## chalcopyrite BeCN2 (space group I-42d)
DD-RSH-CAM+SOC results
computed Eg (direct): 6.123 eV

## rhombohedral Hg3Be2Se5 (space group R3m)
SevenNet-0 (machine-learned potential) results
modulus of rigidity (Hill average): 12.13 GPa
Young's modulus (Voigt–Reuss–Hill average): 33.77 GPa
elastic stiffness c11: 63.02 GPa
elastic stiffness c12: 44.19 GPa
elastic stiffness c13: 39.83 GPa
elastic stiffness c33: 107.5 GPa

## tetragonal NaBa4CuC2O10 (space group I-42m), at 12 GPa
MACE-MPA-0 (machine-learned potential) results
average volume per atom: 13.4 Å^3/atom

## tetragonal Ag2ZnGeTe4 (space group I-4), +3.6% shear strain between [100] and [001]
MACE-MPA-0 (machine-learned potential) results
remark: without LO-TO splitting
highest Γ-point phonon frequency: 185 cm^-1

## rhombohedral WV2C2 (space group R-3m)
vdW-DF3-opt1 results
electronic density of states near the Fermi level (within about 0.2 eV): 0.729 states/eV per atom

## monoclinic Zn2SnSe2S2 (space group C2)
LDA results
bulk elastic modulus: 44 GPa

## trigonal BaSrAl4O8 (space group P-31m)
r2SCAN results
formation energy from the elements: -3.33 eV atom⁻¹

## tetragonal BaPtZn2Sn (space group I4mm)
PET-OMat-S (machine-learned potential) results
average volume per atom: 24.1 Å^3/atom

## tetragonal InGa2PSb2 (space group I-4m2)
HSE06 results
average volume per atom: 27.7 Å^3/atom

## rhombohedral In7P4As3 (space group R3m)
PBEsol results
formation energy from the elements: -0.19 eV atom⁻¹

## orthorhombic BaSr2CaSe4 (space group Cmmm), -1.5% biaxial strain in the (010) plane
PET-OMAD-S (machine-learned potential) results
average volume per atom: 29.1 Å^3/atom

## orthorhombic InGa2N2As (space group Imm2), +1.5% biaxial strain in the (001) plane
r2SCAN results
electronic density of states near the Fermi level (within about 0.2 eV): 0.092 states/eV per atom
strain-induced change in total energy: 3.166 meV atom⁻¹
average in-plane stress (tensile positive): 2.068 GPa

## rhombohedral KRbCdSnCl6 (space group R3)
r2SCAN results
average volume per atom: 30.0 Å^3/atom

## monoclinic K2CdSnS4 (space group C2), -0.8% uniaxial strain along [010]
SevenNet-l3i5 (machine-learned potential) results
average volume per atom: 29.9 Å^3/atom

## scheelite-type YVO4
HSE06 results
computed Eg (direct): 4.400 eV
expt.: YVO4 (I41/amd): band gap = 3.7 eV (phosphor host, Eu activated)

## VIrNi (space group P63/mmc)
SevenNet-0 (machine-learned potential) results
remark: without LO-TO splitting
highest Γ-point phonon frequency: 241 cm^-1

## trigonal CaRhO6I (space group P312), on the lattice of BaRhO6I
DD-RSH-CAM results
computed Eg (direct): 4.678 eV

## CdTe, +1.6% uniaxial strain along [110], other dimensions held
LDA results
computed band gap: 0.50 eV
expt.: unstrained CdTe (zinc blende, F-43m): band gap = 1.5 eV

## InGa5Sb3As3 (space group P3m1)
PET-MAD-S 1.6 (machine-learned potential) results
average volume per atom: 26.8 Å^3/atom

## TiHgSe2 (space group R3m)
PBEsol results
remark: without LO-TO splitting
highest Γ-point phonon frequency: 309 cm^-1

## cubic CaMnCr4Se8 (space group F-43m)
r2SCAN results
remark: without LO-TO splitting
highest Γ-point phonon frequency: 285 cm^-1

## tetragonal K5AuO2Se (space group P4/mmm)
HSE03+SOC results
remark: without LO-TO splitting
highest Γ-point phonon frequency: 611 cm^-1

## tetragonal AgPtNiZn (space group I-4m2), on the lattice of MgPtNiZn
HSE12 results
computed band gap: 0.00 eV

## MgTe (space group Fm-3m), +1.5% biaxial strain in the (001) plane
LDA results
strain-induced change in total energy: 3.606 meV atom⁻¹
average in-plane stress (tensile positive): 1.634 GPa

## monoclinic Cs3RbAu2P2 (space group Pm), +3% biaxial strain in the (001) plane
PET-MAD-S 1.6 (machine-learned potential) results
average volume per atom: 34.9 Å^3/atom

## tetragonal NaLaHfO4 (space group P4/nmm), on the lattice of NaLaTiO4
evGW0@r²SCAN results
computed Eg (direct): 5.688 eV

## orthorhombic Cu2SiS2Te (space group Imm2), at 4 GPa
PBEsol results
average volume per atom: 18.7 Å^3/atom

## cubic Ta3Mo5 (space group Im-3m)
LDA results
bulk elastic modulus: 266 GPa

## tetragonal Cs2SeI4 (space group I4/mmm), -1.2% biaxial strain in the (001) plane
HSE06 results
lowest optical-branch frequency at the BZ center (negative for an imaginary mode): 17.75 cm^-1

## Ag2CdSnS4 (space group I-42m)
PBEsol on HSE06 bands+SOC results
isotropically averaged electron mobility μe at 300 K: 444.5 cm2/V·s
in-plane (basal) electron mobility at 300 K: 432.2 cm2/V·s
electron mobility parallel to c at 300 K: 469.0 cm2/V·s
μp at 300 K (isotropic average): 31.34 cm2/V·s
μh (⊥ c, 300 K): 29.36 cm2/V·s
μh,c (300 K): 35.30 cm2/V·s

## tetragonal Cd2OTe (space group I-42d), +3% biaxial strain in the (001) plane
r²SCAN+rVV10 results
computed band gap: 0.00 eV

## hexagonal WTiS2Se2 (space group P-6m2), on the lattice of WNbS2Se2
r²SCAN+D3(BJ) results
electronic density of states near the Fermi level (within about 0.2 eV): 0.153 states/eV per atom